formula	space group	functional	result
TiNbMo	P3m1	r²SCAN	Nb–Mo nearest-neighbor distance 2.72 Å; Ti–Mo nearest-neighbor distance 2.76 Å
orthorhombic NiZn5	#38	r²SCAN	Ni–Zn nearest-neighbor distance 2.57 Å; nearest-neighbour spacing d(Zn–Zn) 2.57 Å
tetragonal K2RaNb2O7	#139	r²SCAN	Nb–O nearest-neighbor distance 1.83 Å; K–O nearest-neighbor distance 2.73 Å; Ra–O nearest-neighbor distance 2.86 Å
tetragonal CsRbGa3	#139	r²SCAN	nearest-neighbour spacing d(Ga–Ga) 2.55 Å; nearest-neighbour spacing d(Rb–Rb) 3.45 Å; Cs–Ga nearest-neighbor distance 3.68 Å
tetragonal BaMg30NiO32	#123	r²SCAN+U	Mg–O nearest-neighbor distance 1.89 Å; Ni–O nearest-neighbor distance 1.90 Å; Ba–O nearest-neighbor distance 2.37 Å
monoclinic RbPb2NpCl8	#10	r²SCAN+U	Np–Cl nearest-neighbor distance 2.75 Å; Pb–Cl nearest-neighbor distance 2.83 Å; Rb–Cl nearest-neighbor distance 3.18 Å
Sr2Rh4Ga3Sn	P-4m2	r²SCAN	Rh–Ga nearest-neighbor distance 2.50 Å; Rh–Sn nearest-neighbor distance 2.59 Å; Sr–Rh nearest-neighbor distance 3.24 Å
hexagonal Ba3In2Al3	#194	r²SCAN	nearest-neighbour spacing d(Al–Al) 2.78 Å; In–Al nearest-neighbor distance 2.87 Å; Ba–In nearest-neighbor distance 3.56 Å
tetragonal La2CoAgN	#123	r²SCAN	Co–N nearest-neighbor distance 1.84 Å; La–N nearest-neighbor distance 2.65 Å; La–Ag nearest-neighbor distance 3.23 Å
monoclinic Tl3Sr2USe6	#12	r²SCAN+rVV10	U–Se nearest-neighbor distance 2.76 Å; Sr–Se nearest-neighbor distance 3.08 Å; Tl–Se nearest-neighbor distance 3.22 Å
monoclinic Sr3CuMnO6	#15	r²SCAN+U	Mn–O nearest-neighbor distance 1.91 Å; Cu–O nearest-neighbor distance 2.00 Å; Sr–O nearest-neighbor distance 2.45 Å
orthorhombic K2LiMnCl5	#36	r²SCAN+U+rVV10	Li–Cl nearest-neighbor distance 2.24 Å; Mn–Cl nearest-neighbor distance 2.43 Å; K–Cl nearest-neighbor distance 3.03 Å
cubic V6RhAu	#200	r²SCAN	nearest-neighbour spacing d(V–V) 2.35 Å; V–Rh nearest-neighbor distance 2.67 Å; V–Au nearest-neighbor distance 2.70 Å
normal spinel Mg2SnO4	#227	r²SCAN	Sn–O nearest-neighbor distance 1.97 Å; Mg–O nearest-neighbor distance 2.08 Å
AlSbSe3	Cmc21	r²SCAN+rVV10	Al–Se nearest-neighbor distance 2.34 Å; Sb–Se nearest-neighbor distance 2.69 Å
IrNb3S8	C2/m	r²SCAN+rVV10	Ir–S nearest-neighbor distance 2.42 Å; Nb–S nearest-neighbor distance 2.46 Å